DFT results

Crystal, Space group, System, Method, Remark, Result
ordered NiGe0.5Si0.5, -, "thin film exposing the (010) face, ~12 Å thick, indexed on the ordered crystal's axes, outermost Ge replaced by Sn", DFT-r2SCAN, -, density of states within about 0.2 eV of the Fermi energy 0.411 states/eV per atom
HgZn5Se6, Pm, "V_Se^{0} (site 3 of 6), 24-atom supercell, referenced to the pure elements", DFT (LDA), doubtful: it includes the strain energy of another functional's geometry, energy of formation 4.2 eV
Ga2NAs, P3m1, "(11-20) surface, 9.0 Å film", DFT-PBEsol, -, mean NN distance 2.094 Å; height difference between the highest and lowest nuclei in the film 8.571 Å; min. internuclear distance 1.826 Å
K3TaO8, I-42m, -, DFT-PBEsol, -, theoretical band gap 3.2 eV
InAlO3, R3c, -, DFT-r2SCAN, -, directionally averaged hole effective mass (harmonic mean) 2.763 m_e
TaW2, Fmmm, -, DFT-PBEsol, -, atomic volume 16 Å³/atom
WMoS2Te2, P-6m2, "Cr substituting for Mo, under -1.6% of biaxial strain in the (0001) plane (on the ordered crystal's own axes), 1 in 4", rVV10, doubtful, total spin moment per cell 0.369 μ_B; highest spin moment of any atom 0.742 μ_B
GaAlP2, R3m, "neutral Al-on-Ga antisite (site 1 of 2), under -2.4% of biaxial strain in the (0001) plane ({111} on the underlying cubic axes), 32-atom cell, from the pure elements", DFT-PBEsol, -, energy of formation -0.3 eV
germanium nitride, I-43d, "Ge_i^{0}, 28-atom host supercell", DFT-PBEsol, -, theoretical energy gap between occupied and unoccupied states 0.072 eV
ordered Zr0.5Ti0.5Si, Pmn2_1, "(010) surface, 20.1 Å slab", DFT-PBEsol, -, mean NN distance 2.509 Å; height difference between the highest and lowest nuclei in the film 18.57 Å; min. internuclear distance 2.398 Å
Sr2NI, R-3m, "(11-20) surface, 5.9 Å film", DFT-PBEsol, -, ionization potential 2.8 eV
aluminum phosphate, I-4, "V_P^{0}, -1% biaxial strain in the (001) plane, 48-atom supercell", DFT-PBEsol, -, total spin moment per cell 5 μ_B